DFT results

Task: estimate the r²SCAN+U result for LiMoO2 in R-3m, rhombohedral.
Answer: Li-projected mean phonon frequency 290 cm-1, Mo-projected mean phonon frequency 217 cm-1 and O-projected mean phonon frequency 432 cm-1

Q: What does r²SCAN+U give for V3O7 in C2/c, monoclinic?
A: The V-projected mean phonon frequency is 360 cm-1 and the O-projected mean phonon frequency is 447 cm-1.